r2SCAN meta-GGA run on tetragonal Co6CuGaNi8 (I4/mmm) finished: bulk modulus B0 = 203 GPa
r2SCAN+rVV10 run on hexagonal zinc(II) sulfide, temperature: 300 finished: κL along the highest-κ direction at 300 K (r2SCAN, BTE) = 39.31 W/m-K, isotopically pure average lattice thermal conductivity at 300 K (r2SCAN, BTE) = 42.95 W/m-K, 4-phonon to total scattering rate ratio for heat-carrying modes (phonon BTE, r2SCAN, 300 K) = 22.6 %, cutoff MFP giving half of the total lattice thermal conductivity at 300 K by the BTE with the r2SCAN meta-GGA = 368.1 nm, lattice thermal conductivity κa at 300 K from r2SCAN BTE calculations = 38.32 W/m-K, BTE-calculated b-direction phonon thermal conductivity κph at 300 K in r2SCAN = 38.32 W/m-K [experimental value: ZnS (wurtzite, P63mc): thermal conductivity = 27 W/(m K) (in the basal plane)]
HSE06 hybrid DFT run on rhombohedral F12MgNOSc3 (R3m) finished: theoretical band-gap energy = 3.3 eV
r2SCAN meta-GGA run on orthorhombic MoN4V3 (Fmm2), (101) face finished: surface formation energy = 2.9 J/m^2
r2SCAN+rVV10 run on tetragonal CdS2Zn (I-42d), (100) face finished: surface formation energy = 0.8 J/m^2
r2SCAN+rVV10 run on Sn6Ge7Te10S3 (R3) finished: bulk modulus B0 = 34 GPa
HSE06 hybrid DFT run on trigonal silicon monofluoride (P-3m1) finished: theoretical band-gap energy = 1.3 eV
r2SCAN meta-GGA run on orthorhombic GeK2Pt2 (C2221) finished: unscreened plasma frequency ωp from the r²SCAN functional = 3.46 eV, r2SCAN square-wire resistivity ρ (w = 8 nm, T = 300 K) = 48.2 μΩ-cm, r2SCAN electron-phonon resistivity at 77 K in the Ziman approximation = 8.85 μΩ-cm, Drude momentum relaxation time at T = 300 K calculated with r²SCAN = 9.4 fs, r2SCAN relative temperature coefficient of the electron-phonon resistivity, d(ln ρ)/dT, at 300 K = 0.347 % per K, maximum-to-minimum directional resistivity ratio = 16.74
r2SCAN meta-GGA run on tetragonal MgN4P2 (I-42d) finished: V/N = 10 A^3/atom
r2SCAN's bands fitted to HSE06's (with spin-orbit coupling) run on orthorhombic PbTe3Th (Fddd), temperature: 600, bands: hse06, carriers: holes, doping: 19 finished: electronic band gap used (HSE06 hybrid functional, spin-orbit effects included) = 1.81 eV
r2SCAN+U run on tetragonal Mo2O7Y2 (I41/a) finished: bulk modulus B0 = 195 GPa
r2SCAN meta-GGA run on tetragonal Be3Te8Zn5 (P-4), (110) face finished: surface formation energy = 0.3 J/m^2